RuCo4Al5 [P4/mmm] was studied in HSE06 hybrid DFT, where its DOS within ~0.2 eV of E_F equals 0.165 states/eV per atom.
Li₁₂Ta₃BiO₁₆ [R3m] was studied in MACE-MPA-0 (machine-learned potential), where its polycrystalline transverse sound velocity equals 3.205 km/s and its elastic Debye temperature θ_D equals 491.2 K.
Within HSE06 hybrid DFT, Hf₅TiCuTe₂ [Amm2] is found to have an average volume per atom of 20 Å³/atom.
Within HISS, Pt₂NiAl₄ [R3̄m] is found to have a calculated bandgap energy of 0.0 eV.
The (001) surface of Sr₂SnS₃ [C2/c] (4.0 Å thick film) was studied in HSE06 hybrid DFT, where its calculated bandgap energy equals 1.6 eV.
Within DFT (PBEsol), a two-dimensional crystal of Bi₂Sb₂S₃Te₃ is found to have a valence band maximum below the vacuum level of 5.1 eV.
The (110) surface of Hf₂Au₃Cu [P4mm] (9.8 Å thick film) was studied in r2SCAN meta-GGA, where its calculated bandgap energy equals 0.0 eV.
Within r²SCAN+SOC, a neutral Ba vacancy in BaAg2SiSe2Te2 [C2] (32-atom cell, from the pure elements) (remark: doubtful: it includes the strain energy of another functional's geometry) is found to have a ΔE_f of 5.5 eV.